## Ca1 Ni5 Zn7 (Imm2), (010) facet, nonmagnetic calculation
r2SCAN meta-GGA results
surface energy γ: 1.41 J m⁻²

## Al4 Li1 Ru3 (Pmmm), (010) facet
r2SCAN meta-GGA results
surface energy γ: 1.89 J m⁻²

## potassium metathioborate (KBS$_{2}$) (R$\bar{3}$c), (10$\bar{1}$1) facet
r2SCAN meta-GGA results
surface energy γ: 0.19 J m⁻²

## Bi5 Na1 O18 Ta4 (Cm), (010) facet
r2SCAN meta-GGA results
surface energy γ: 0.85 J m⁻²

## MgAl2O4 (P21/c), (100) surface
r2SCAN meta-GGA results
surface energy γ: 0.89 J m⁻²
experimental value: MgAl2O4 (spinel, Fd-3m): mean surface energy = 1.8 J/m² (surface enthalpy, derived indirectly, oxide melt solution calorimetry)

## Mg1 Ni2 P1 (Pnma), (100) facet, nonmagnetic calculation
r2SCAN meta-GGA results
surface energy γ: 1.46 J m⁻²

## Ni1 Ti3 Zn2 (P$\bar{3}$m1), (01$\bar{1}$4) facet
r2SCAN+rVV10 results
surface energy γ: 2.19 J m⁻²

## C6 F2 N10 O10 (P2$_{1}$/c), (010) facet
r2SCAN+rVV10 results
surface energy γ: 0.15 J m⁻²

## double perovskite Ba$_{2}$YbTaO$_{6}$, (210) facet
r2SCAN meta-GGA results
surface energy γ: 1.33 J m⁻²

## Cu2PdTe6 (P-31m), (10-11) surface
r2SCAN+rVV10 results
surface energy γ: 0.51 J m⁻²

## Ga1 La1 Sn1 (Cmcm), (111) facet
r2SCAN+rVV10 results
remark: perhaps lowered by a distortion
surface energy γ: 0.59 J m⁻²

## Al1 Nb6 Os1 (Pm$\bar{3}$), (321) facet
r2SCAN meta-GGA results
surface energy γ: 2.74 J m⁻²

## K2GeAs2 (Ibam), (100) surface
r2SCAN+rVV10 results
surface energy γ: 0.37 J m⁻²

## Ge1 Ti2 Zr1 (P4$_{2}$/n), (120) facet
r2SCAN meta-GGA results
surface energy γ: 1.87 J m⁻²

## ZnGaPS (R3m), (11-20) surface
r2SCAN+rVV10 results
surface energy γ: 0.87 J m⁻²

## Ag1 Ga15 Ge4 Sb8 Te4 (Cm), (110) facet
r2SCAN+rVV10 results
surface energy γ: 0.74 J m⁻²

## FeAs2 (Pnnm), (101) surface, no spin
r2SCAN meta-GGA results
surface energy γ: 1.39 J m⁻²

## Ag2 Ge1 In2 Se6 (Cc), (110) facet
r2SCAN meta-GGA results
surface energy γ: 0.24 J m⁻²

## Cr1 Ni2 S4 (Imma), (011) facet
r2SCAN meta-GGA results
surface energy γ: 1.02 J m⁻²

## Ir1 Ti1 Zn1 (P6$_{3}$/mmc), (10$\bar{1}$1) facet
r2SCAN meta-GGA results
surface energy γ: 1.75 J m⁻²

## Fe5Ga3 (Cmmm), (221) surface
r2SCAN meta-GGA results
surface energy γ: 1.52 J m⁻²

## bismuth magnesium titanate (Bi$_{2}$MgTiO$_{6}$) (R3), (01$\bar{1}$2) facet
r2SCAN meta-GGA results
surface energy γ: 0.72 J m⁻²

## Ca1 Pd2 Si1 (Pnma), (011) facet
r2SCAN meta-GGA results
surface energy γ: 1.16 J m⁻²

## ZnScGaO4 (R3m), (10-14) surface
r2SCAN meta-GGA results
remark: may be polar
surface energy γ: 1.48 J m⁻²